{"formula": "Ca3Al3Si2TaO14", "sg": "P321", "xc": "DFT (PBEsol)", "remark": "doubtful", "mh* (harmonic average over directions) [m_e]": 2.926}
{"formula": "ordered Hf0.25Zr0.75S2", "sg": "#115", "xc": "DFT (PBEsol)", "remark": "doubtful", "mh* (harmonic average over directions) [m_e]": 0.346}